First-principles data

crystal	system	functional	remark	energy of the segregated solute minus that of the solute on a substitutional site in bulk Mo [eV]
Ti at the Σ17 (530)[001] symmetric tilt boundary in bcc Mo	substitutional at a Mo site 2.6 Å from the GB plane, one solute per 0.87 nm²	r2SCAN	this method missed its lab check	0.20
Ta at the coincidence interface of Mo(001) with TiN(001)	substituting on the most open Mo site, one solute atom per 0.79 nm², matched at 8:9 surface cells, rotated by 45°, TiN strained by -0.7% and -0.7%	r2SCAN	not checked against measurements; an idealized interface, with no sites tried inside the TiN	-0.36